Simulation summary

[LAK on r2SCAN geometries] amorphous Ga-Zn oxide (Ga:Zn = 1:1), Zn atom (bonded to 4 O; 3.65 Å from the defect) at interstitial H (charge -1; as a hydroxyl; nearest metals Zn at 2.5 Å, Ga at 2.6 Å, Ga at 2.6 Å, Zn at 2.7 Å and Zn at 2.9 Å) (remark: such values missed their lab check; a learned potential made the glass; metals trap two of the electrons; the sign means little, as η is near 1): ⁶⁷Zn C_Q = -27.4 MHz
[LAK on r2SCAN geometries] a-Ga-Zn-O (cation ratio Ga:Zn = 1:2), Zn atom (bonded to 3 O and 1 H; to 4 O without the defect; 1.73 Å from the defect) at an O vacancy with one H 4.0 Å away (charge -1; as H on metal; the missing O was bonded to 1 Ga and 2 Zn; the metals nearest to the vacant site are Zn at 1.4 Å, Zn at 1.7 Å, Ga at 2.1 Å, Ga at 3.1 Å and Zn at 3.2 Å) (remark: such values missed their lab check; a learned potential made the glass; metals trap two of the electrons, and in HSE06 such forms are almost never as stable as charge +1): ⁶⁷Zn C_Q = -10.1 MHz
[LAK on r2SCAN geometries] amorphous indium gallium zinc oxide with an atomic ratio of In:Ga:Zn = 2:1:2, Zn atom (bonded to 4 O at 1.91 to 2.08 Å), defect-free, melt-quenched sample 6 (remark: such values missed their lab check; a learned potential made the glass): ⁶⁷Zn C_Q = 18.8 MHz
[LAK on r2SCAN geometries] a-In-Zn-O (cation ratio In:Zn = 1:5), Zn atom (bonded to 4 O at 1.94 to 2.00 Å) (the lower in coupling of 2 such), defect-free, melt-quenched sample 3 (remark: such values missed their lab check; a learned potential made the glass): ⁶⁷Zn C_Q = -10.8 MHz
[HSE06 on r2SCAN geometries] amorphous indium gallium zinc oxide with an atomic ratio of In:Ga:Zn = 1:2:1, Zn atom (bonded to 3 O; to 4 O without the defect; 2.60 Å from the defect) at interstitial H (charge -1; as H on metal; nearest metals Ga at 1.6 Å, Zn at 2.2 Å, Zn at 2.6 Å, Ga at 3.1 Å and Ga at 3.2 Å) (remark: such values missed their lab check; a learned potential made the glass; usually not the lowest form at this charge; includes a lasting rearrangement of the glass): ⁶⁷Zn C_Q = 46.0 MHz
[LAK on r2SCAN geometries] a-In-Zn-O (cation ratio In:Zn = 1:3), Zn atom (bonded to 4 O; 2.57 Å from the defect) at an O vacancy holding two H (charge +2; as one H on metal and a hydroxyl; the missing O was bonded to 4 Zn; nearest metals Zn at 1.9 Å, Zn at 1.9 Å, Zn at 2.1 Å, Zn at 3.2 Å and Zn at 3.4 Å) (remark: such values missed their lab check; a learned potential made the glass): ⁶⁷Zn C_Q = 26.2 MHz
[r²SCAN] a-In-Zn-O (cation ratio In:Zn = 1:2), Zn atom (bonded to 4 O; 3.38 Å from the defect) at an O vacancy (charge 0; the missing O was bonded to 2 In and 2 Zn; nearest metals Zn at 1.7 Å, In at 2.1 Å, In at 2.1 Å, Zn at 2.7 Å and Zn at 3.3 Å) (remark: such values missed their lab check; a learned potential made the glass; it may ionize in a larger cell): ⁶⁷Zn C_Q = 14.1 MHz, EFG tensor asymmetry = 0.76
[LAK on r2SCAN geometries] amorphous indium gallium zinc oxide with an atomic ratio of In:Ga:Zn = 5:1:6, Zn atom (bonded to 4 O; to 5 O without the defect; 2.25 Å from the defect) at interstitial H (charge -1; as a hydroxyl; nearest metals Zn at 2.2 Å, Zn at 2.4 Å, In at 2.5 Å, Zn at 2.7 Å and In at 2.7 Å) (remark: such values missed their lab check; a learned potential made the glass; it may ionize in a larger cell; metals trap two of the electrons, and in HSE06 such forms are almost never as stable as charge +1): ⁶⁷Zn C_Q = 21.5 MHz
[HSE06 on r2SCAN geometries] a-Ga-Zn-O (cation ratio Ga:Zn = 1:5), Zn atom (bonded to 4 O; 3.30 Å from the defect) at an O vacancy holding two H (charge 0; as two H on metals; the missing O was bonded to 1 Ga and 3 Zn; nearest metals Ga at 1.6 Å, Zn at 2.1 Å, Zn at 2.2 Å, Zn at 3.0 Å and Zn at 3.5 Å) (remark: such values missed their lab check; a learned potential made the glass; includes a lasting rearrangement of the glass): ⁶⁷Zn C_Q = 28.7 MHz
[HSE06 on r2SCAN geometries] amorphous In-Ga-Zn oxide (In:Ga:Zn = 1:1:4), Zn atom (bonded to 5 O; to 4 O without the defect; 2.94 Å from the defect) at interstitial H (charge -1; as a hydroxyl; nearest metals Zn at 2.3 Å, Zn at 2.5 Å, Zn at 2.5 Å, Zn at 2.6 Å and Ga at 2.9 Å) (remark: such values missed their lab check; a learned potential made the glass; it may ionize in a larger cell; metals trap two of the electrons, and in HSE06 such forms are almost never as stable as charge +1; includes a lasting rearrangement of the glass): ⁶⁷Zn C_Q = -15.8 MHz
[r²SCAN] amorphous indium gallium zinc oxide with an atomic ratio of In:Ga:Zn = 1:3:6, Zn atom (bonded to 4 O; 3.73 Å from the defect) at an O vacancy (charge +2; the missing O was bonded to 1 Ga and 3 Zn; nearest metals Zn at 2.0 Å, Zn at 2.5 Å, Zn at 2.8 Å, Zn at 2.8 Å and Ga at 3.0 Å) (remark: such values missed their lab check; a learned potential made the glass; includes a lasting rearrangement of the glass): ⁶⁷Zn C_Q = -20.7 MHz, EFG tensor asymmetry = 0.83
[r2SCAN with semicore states] amorphous indium gallium zinc oxide with an atomic ratio of In:Ga:Zn = 2:1:3, Zn atom (bonded to 5 O at 2.00 to 2.37 Å), defect-free, melt-quenched sample 7 (remark: such values missed their lab check; a learned potential made the glass): ⁶⁷Zn C_Q = -16.8 MHz
[HSE06 on r2SCAN geometries] a-In-Zn-O (cation ratio In:Zn = 2:1), Zn atom (bonded to 4 O; 3.92 Å from the defect) at interstitial H (charge -1; as a hydroxyl; nearest metals Zn at 2.3 Å, Zn at 2.4 Å, Zn at 2.7 Å, In at 2.7 Å and In at 3.0 Å) (remark: such values missed their lab check; a learned potential made the glass; it may ionize in a larger cell; metals trap two of the electrons, and in HSE06 such forms are almost never as stable as charge +1): ⁶⁷Zn C_Q = -16.4 MHz
[r2SCAN with semicore states] a-Ga-Zn-O (cation ratio Ga:Zn = 2:1), Zn atom (bonded to 5 O at 1.87 to 2.40 Å), defect-free, melt-quenched sample 3 (remark: such values missed their lab check; a learned potential made the glass): ⁶⁷Zn C_Q = -28.4 MHz
[r²SCAN] amorphous indium gallium zinc oxide with an atomic ratio of In:Ga:Zn = 2:3:1, Zn atom (bonded to 4 O; 3.92 Å from the defect) at an O vacancy with one H 3.9 Å away (charge -1; as H on metal; the missing O was bonded to 1 In, 2 Ga and 1 Zn; the metals nearest to the vacant site are Zn at 1.5 Å, Ga at 1.8 Å, Ga at 2.1 Å, Zn at 2.6 Å and In at 3.6 Å) (remark: such values missed their lab check; a learned potential made the glass; metals trap two of the electrons, and in HSE06 such forms are almost never as stable as charge +1): ⁶⁷Zn C_Q = 17.8 MHz, EFG tensor asymmetry = 0.73
[r²SCAN] amorphous In-Ga-Zn oxide (In:Ga:Zn = 1:3:2), Zn atom (bonded to 4 O; 2.92 Å from the defect) at an O vacancy (charge +2; the missing O was bonded to 1 In and 2 Ga; nearest metals Ga at 2.4 Å, In at 2.5 Å, Ga at 2.5 Å, Zn at 2.9 Å and Zn at 3.3 Å) (remark: such values missed their lab check; a learned potential made the glass): ⁶⁷Zn C_Q = 10.2 MHz, EFG tensor asymmetry = 0.65